Formula	Symmetry	System	Theory	Result
Sr2IrZn	R3m	(11-20) surface, 6.5 Å film	r²SCAN+SOC	work function 2.89 eV
cubic Au3VSe4 (gold vanadium selenide)	P-43m	-	AM05+U	hole mass (harmonic mean over directions) 0.386 m_e